Computed values

When the (10-10) surface of Sc3Rh4Zn (R-3m) (3.8 Å film) is calculated with PBEsol, the work function Φ is 3.82 eV.

We ran LDA on the Ti2Sn(0 0 1) surface (No. 139) (18.0 Å thick film) and found that its work function Φ is 3.80 eV.

We ran LDA on LaAg5F8 (No. 119) and found that its calculated widest gap in the density of states around E_F is 0.644 eV and its calculated electronic gap between occupied and empty levels is 0.644 eV.

When the (11-20) surface of ReB2-type RuB2 (P63/mmc) (8.7 Å film) is calculated with r²SCAN, the surface formation energy is 2.69 J m-2.

We ran HSE03 on Pd substituting for Cu (PdCu) in AgCuIn4 (No. 69) (1 in every 4 substituted) and found that its DOS within ~0.4 eV of E_F is 0.344 states/eV per atom.

When Au3Ag8 (No. 12) is calculated with r²SCAN, the shortest interatomic distance d_min is 2.892 Å.

When Cl substituting for S (ClS) in HfSSe (No. 2) (1 in every 12 substituted) is calculated with rSCAN, the calculated widest gap in the density of states around E_F is 1.146 eV and the calculated electronic gap between occupied and empty levels is 0.000 eV.

When the ScRhCuSi2(1 0 0) surface (No. 119) (3.8 Å thick film) is calculated with HSE06 (remark: doubtful: it includes the strain energy of another functional's geometry), the surface formation energy is 1.72 J m-2.

We ran HSEsol on D019 Ti3Sn and found that its calculated band-gap energy is 0.00 eV.

When the Ir2InGa(1 1 0) surface (No. 123) (12.6 Å thick film) is calculated with LDA, the work function Φ is 5.12 eV.

We ran PBEsol on the LaYS3(1 0 0) surface (No. 11) (15.6 Å thick film) and found that its calculated direct band gap is 0.982 eV.

When WMo2ReSe8 (Pm) is calculated with optB86b-vdW, the calculated band-gap energy is 0.00 eV.

We ran PBEsol on a neutral vacant Sb site (VSb) in ZrNbSb (No. 62) (relative to the pure elements, supercell of 24 atoms) and found that its energy of formation is 4.04 eV.

We ran r²SCAN on Pd2CuAl (I4/mmm) and found that its V/N is 13.6 A^3/atom.

We ran r²SCAN on the HgGa4Sb4Te(11-20) surface (No. 160) (4.4 Å thick film) and found that its conduction band minimum below the vacuum level is 3.88 eV.

We ran DD-r2SCANH on Sr2CaSnTe4 (No. 10) and found that its calculated widest gap in the density of states around E_F is 2.591 eV and its calculated electronic gap between occupied and empty levels is 2.591 eV.